Calculations on NaLaCd4P4 (space group P2/m) with HSE06@PBE yield a calculated band gap of 1.5 eV.